LaScZn2 [P4/mmm, No. 123]
functional: r²SCAN+D3(BJ)-ATM
near-Fermi-level density of states (DOS, window half-width ≈ 0.4 eV): 0.851 states/eV per atom

Fe2TaTi5 [P-4m2, No. 115]
functional: GGA-PBEsol
near-Fermi-level density of states (DOS, window half-width ≈ 0.4 eV): 1.392 states/eV per atom

BCaPt3 [P-6m2, No. 187], neutral H at an interstitial site, simulation box of 30 atoms
functional: HSE12s
near-Fermi-level density of states (DOS, window half-width ≈ 0.4 eV): 0.171 states/eV per atom

GeNi3PtSi3 [R3, No. 146], Co replacing Pt, site fraction 1/4
functional: DFT-LDA
near-Fermi-level density of states (DOS, window half-width ≈ 0.4 eV): 0.392 states/eV per atom

Au3Co3CuSc2 [Cm, No. 8]
functional: BEEF-vdW
near-Fermi-level density of states (DOS, window half-width ≈ 0.4 eV): 0.709 states/eV per atom
spin polarization near EF: -32.97 %
largest on-site spin moment: 1.421 μB

Co2WSi2 [I4/mmm]
functional: r²SCAN+rVV10+SOC
near-Fermi-level density of states (DOS, window half-width ≈ 0.4 eV): 0.649 states/eV per atom

Ag2Au2Mg2ScZr [P-4m2, No. 115], Ta replacing Zr, site fraction 1/4
functional: AM05
near-Fermi-level density of states (DOS, window half-width ≈ 0.4 eV): 0.528 states/eV per atom

diamond-cubic germanium
functional: r²SCAN
near-Fermi-level density of states (DOS, window half-width ≈ 0.4 eV): 0.028 states/eV per atom